crystal & space group & case & theory & calculated bandgap energy [eV] \\
\hline
ordered AlSb$_{0.875}$As$_{0.125}$ & Fmm2, #42 & - & DFT-HSE06 & 1.7 \\
Li3PSe4 & Pmn21 & -2.4% biaxial strain in the (010) plane & DFT-r2SCAN & 2.3 \\
C$_{2}$H$_{2}$N$_{4}$O$_{12}$ & P2$_{1}$/c, #14 & biaxial ε$_{∥}$ = -2.4%, (010) plane & HSE06+D3(BJ) & 5.9 \\
PtPd$_{2}$V$_{3}$ & P4/mmm, #123 & +2.4% strain along the [110] axis, no transverse cell relaxation & DFT-HSE06 & 0.0 \\
PdPtNiGa & P4/nmm & - & HISS & 0.0 \\
SnCd$_{4}$SiO$_{8}$ & P2/m, #10 & - & HSE06@PBE & 2.2 \\
La2Pt8NiPd & P6/mmm & -1% biaxial strain in the (10-10) plane & DFT-r2SCAN & 0.0 \\
Cd$_{6}$S$_{5}$Te & R3, #146 & uniaxial strain ε = +0.5% along [1$\bar{1}$00] & DFT-HSE06 & 1.9 \\